* K3Ag3Os3I2Cl16 (No. 1), widely separated impurity pair: DFT-PBEsol computed maximum bandgap in the neighbourhood of the Fermi energy 1.358 eV, computed energy gap between occupied and unoccupied states 0.050 eV